At the transition-state theory on r²SCAN+rVV10 level, one H2 molecule in a-SiO₂ with OH:Si = 1:6 (Si₃₆O₇₅H₆ cell) (at the bottleneck of one simulation cell, within a ring of 12 Si and 12 O, centered 2.43 Å from the nearest atom of the unperturbed glass, shortest contact H···O 2.40 Å) (remark: not checked against measurements; the glass is a bond-switching model; uncertain by an order of magnitude or more; a real film may be far more permeable) shows a log₁₀[P/(mol m⁻¹ s⁻¹ Pa⁻¹)] (that cell, dilute gas, 25 °C) of -15.0, a log₁₀[P/(mol m⁻¹ s⁻¹ Pa⁻¹)] (that cell, dilute gas, 200 °C) of -14.1 and a log₁₀[P/(mol m⁻¹ s⁻¹ Pa⁻¹)] (that cell, dilute gas, 400 °C) of -13.7.

According to HSE06 on r²SCAN+rVV10 geometries, a Pca2_1 ZrO₂ (101) slab in vacuum (8 cation layers) (polar c axis, -1.5% in-plane biaxial strain, 1 OH⁻ on the P+ face and 1 H⁺ on the P− face per 36 Å²) (remark: not checked against measurements; rough, as the bare film leaves this phase) has an E_ads per charge pair put on the faces of the bare film by taking up H₂O (negative if favourable) of -2.661 eV.

At the DFT-r2SCAN level, an extra Na atom in hydrogenated amorphous silicon carbonitride (SiCN:H) with 39% H (charge +1, Fermi level at mid-gap, mean over cells' lowest sites) (remark: not checked against measurements; the glass is a bond-switching model; the glass settled further in some cells) shows a solution energy relative to bulk Na of -0.36 eV and an incorporation energy relative to an isolated Na atom of -1.43 eV.

According to rev-vdW-DF2//r²SCAN+rVV10, acetic acid adsorbed on amorphous Si2N2O with 1.7 NH2, 3.4 OH and 3.4 NH per nm² (molecular adsorbate, areal density 0.85 nm⁻²) (remark: not checked against measurements; one small patch, and a learned potential made the glass; the surface is metastable, as it has a lower form) has a ΔE_ads (negative means binding) of -0.97 eV.

According to r²SCAN on r²SCAN+rVV10 geometries, bare 4H-SiC(11-20) has a high-frequency dielectric constant along the surface normal at the centre of a thin slab of 7.4.

According to transition-state theory with Eckart tunneling on PBE0-D3(BJ)//ωB97X-D3(BJ), the gas-phase ligand exchange RuCl2(CO)3 + BH3 → RuHCl(CO)3 + BH2Cl (remark: not checked against measurements; in ωB97M-V at 300 °C it's limited by collisions, so only an upper bound; overstated, as the saddle lies below the reactants) has a base-10 logarithm of the limiting high-pressure rate constant k_∞ in cm³ molecule⁻¹ s⁻¹ at 100 °C of -9.2, a base-10 logarithm of the limiting high-pressure rate constant k_∞ in cm³ molecule⁻¹ s⁻¹ at 200 °C of -9.2, a base-10 logarithm of the limiting high-pressure rate constant k_∞ in cm³ molecule⁻¹ s⁻¹ at 300 °C of -9.1 and a base-10 logarithm of the limiting high-pressure rate constant k_∞ in cm³ molecule⁻¹ s⁻¹ at 400 °C of -9.1.

According to PBE0-D3(BJ)/SMD//B3LYP-D4, the cleavage of the Ti–O bond by aqueous HF₂⁻ in the Ti(OH)₃-OTi(OH)₃ cluster model of TiO₂ (1 M etchant, 3 more waters treated explicitly, bond from the metal to the incoming group forms first) (remark: this method missed its lab check; includes the metal's uptake of water; the metal may hold too few waters; forms with a further bridge, which can be much lower, were left out) has a Gibbs free energy of association of the separated reactants into the reactant complex at 25 °C of -8.3 kJ/mol, a first transition-state free energy with respect to infinitely separated reactants (titanium–fluorine bond formation and hydrogen transfer, 25 °C) of 10.4 kJ/mol, a relative free energy ΔG of IM1 at 25 °C (bond still intact, new ligand other than water at the metal centre, separated reactants taken as zero) of -29.2 kJ/mol, a ΔG_TS2 relative to the free reactants (Ti-F bond forming, T = 25 °C) of 0.6 kJ/mol, a Gibbs free energy change at 25 °C from the separated reactants to the second intermediate, with the bond intact and a new non-water ligand on the metal center of -45.0 kJ/mol and a free energy of the H-transfer transition state TS3 relative to the isolated reactants at 25 °C of -4.0 kJ/mol.

According to HSE06 on r²SCAN geometries, an O atom (neighbours Ga at 1.86 Å (which has 4 O), Ga at 1.91 Å (3 O), In at 2.09 Å (6 O); 3.94 Å from the defect) at an O vacancy holding one H (charge 0; as H on metal; the missing O was bonded to 1 In, 1 Ga and 1 Zn; nearest metals In at 1.9 Å, Zn at 2.1 Å, Ga at 2.3 Å, In at 3.3 Å and In at 3.4 Å) in In-Ga-Zn oxide (amorphous, 2:3:1 metal atomic ratio) (remark: a learned potential made the glass; it may ionize in a larger cell; this form is never the stable one in HSE06) has a s-like net spin within the atom's PAW radius of 0.007 electrons and an atomic p spin population (PAW sphere) of 0.042 electrons.

At the LAK ΔSCF on r²SCAN geometries level, an O atom (bonded to 3 Hf at 2.00 to 2.18 Å; 4.3 Å into the monoclinic HfO2(010) from the electrode's outer plane) in a stack of (010)-oriented monoclinic HfO₂ between two (001)-oriented TiN electrodes with O added at an areal density of 3.7 nm⁻² (remark: atoms' shifts narrowly missed their lab check; one small model of the interface; the shift's zero is unsure by a few tenths of an eV) shows an E_B − ⟨E_B⟩ for O 1s (average taken in monoclinic HfO₂(010), 3–5.5 Å from the metal) of -0.31 eV.

At the rev-vdW-DF2 level, stepped Mo(321) with one Mo atom at a depth of 2.3 Å replaced by Mn shows a Mn height above the topmost atoms of the clean surface of -2.36 Å, a Mn offset from the lattice site of 0.04 Å, a minimum Mn–Mo interatomic distance of 2.45 Å, a QTAIM charge of Mn of 0.09 e, a change in the slab's magnetic moment of 1.8 μB and a largest atomic displacement in the host lattice of 0.10 Å.

According to r²SCAN-D4//ωB97X-D3(BJ), the gas-phase dissociative electron attachment e⁻ + Te(OH)(OiPr) → Te(OiPr) + OH⁻ (remark: not checked against measurements) has a thermochemical threshold at 0 K of 1.15 eV.

At the DFT-r2SCAN level, Zn on Ga's site next to interstitial H in InGaZnO4 [P2/m] (Ga and Zn ordered in rows, charge 0, Cs symmetry, local vibrational mode: the 3rd highest of 3, a bend or wag of H across its bond to O) shows a harmonic wavenumber shift Δν for ¹⁸O-for-¹⁶O substitution at one oxygen atom 0.97 Å from the defect's hydrogen of -1.8 cm⁻¹.

According to RPBE + harmonic transition-state theory on rescaled r²SCAN geometries and vibrations, O migration by the interstitial mechanism in Zr [P63/mmc] (in the fastest direction, nearly isotropic, under 1 bar each of H2O and H2, as if the solution stayed dilute and no compound formed) (remark: the same calculation in r2SCAN missed its lab check on diffusivities; beyond the dilute limit, so only a formal value) has a log10 P (permeability in atoms/m/s, T = 100 °C) of 36.0, a log10 P (permeability in atoms/m/s, T = 400 °C) of 29.1 and a log10 P (permeability in atoms/m/s, T = 800 °C) of 26.1.

According to PBE0-D3(BJ) on r²SCAN+rVV10 geometries, the reaction C=C + H2O → C(OH)-CH of one molecule with one C=C bond in hydrogenated amorphous carbon (a-C:H) with 36% H (modelled as C96H54) (at one 1.34 Å bond picked as typical, with the attacked C bonded to 1 H and 2 C, and the double bond's other C to 1 H and 2 C at angles of 119° and 121° to the bond) (remark: the same calculation in r2SCAN+rVV10 missed its lab check on reaction energies; the glass is a bond-switching model) has a net reaction energy E_rxn (reference: molecule in vacuum and empty glass matrix, negative values favorable) of 0.31 eV.

At the transition-state theory with Eckart tunneling on ωB97M-V//ωB97X-D3(BJ) level, the gas-phase silylation Cu(iPr-amd) + Si2H6 → Cu(SiH3) + SiH3N(C(CH3)(NCH(CH3)2))(CH(CH3)2) (iPr-amd: N,N'-diisopropylacetamidinate) (remark: not checked against measurements; overstated, as the saddle lies below the reactants) shows a log₁₀ reaction probability per collision (100 °C, high-pressure limit) of -1.2, a log₁₀ reaction probability per collision (200 °C, high-pressure limit) of -2.3, a log₁₀ reaction probability per collision (300 °C, high-pressure limit) of -3.0 and a log₁₀ reaction probability per collision (400 °C, high-pressure limit) of -3.4.

At the PBE0-D3(BJ)//ωB97X-D3(BJ) level, gaseous RhH(SiH3)Cl3 (remark: a ground state's spin is unsure; a species has a lower, rearranged form) shows a singlet–triplet gap (E_T − E_S) of 9.7 kJ/mol.